DFT results

DFT-LDA gives L12 Fe3Pd in Pm-3m a magnetization M of 1.4 μ_B/atom.
GGA-PBE gives Co3Cu2 in P3m1 (+1% biaxial strain in the (0001) plane) an a of 2.530 Å, a c of 20.67 Å, a density of 8.808 g/cm³, an average nearest-neighbour interatomic distance of 2.483 Å, a shortest Cu nearest-neighbour distance of 2.530 Å and a maximum first-shell bond length around copper of 2.582 Å.
In the lab, Mg0.5Zn0.5O (alloy) shows a band gap of 4.5 eV (film, metastable solid solution). LAK gives ordered Mg₀.₅Zn₀.₅O in P3m1, #156 (pressure: 2.5 GPa) a calculated electronic band gap of 2.2 eV.
GGA-PBEsol predicts that RuNiAl4 in I4/mmm (-1% biaxial strain in the (001) plane) has a volume per atom of 16 Å³/atom.
GGA-PBE gives Pd₃Sn in Pm-3m, #221 (fixed Ti₃Sn cell) a calculated electronic band gap of 0.0 eV.
PET-OMat-S (machine-learned potential) predicts that YScGa₂N₄ in P2/m, #10 has an incompressibility of 176 GPa.
GGA-PBE predicts that Mn₄Zr₃Si₆ in I4/mmm, #139 has an a of 3.708 Å and a c of 28.74 Å.
r²SCAN predicts that InZnSiN3 in Cc (+2.4% biaxial strain in the (001) plane) has a maximum first-shell bond length around indium of 2.209 Å and an out-of-plane strain ε_⊥ for the (001) orientation of -1.556 %.
r²SCAN predicts that TaAl in Cmmm (remark: doubtful) has an a of 3.805 Å and a b-axis length of 4.157 Å.
GGA-PBE gives HfTiSi4 in Amm2 a DOS near E_F (about ±0.2 eV) of 0.231 states/eV per atom.
r²SCAN gives CuFe2Se4 in Fd-3m a calculated electronic band gap of 0.0 eV.
MACE-MPA-0 (machine-learned potential) gives a 2D form of GaTe (-1.2% equibiaxial in-plane strain) a wavenumber of the lowest-lying optical phonon at the Brillouin zone centre (negative if imaginary) of 45.03 cm^-1.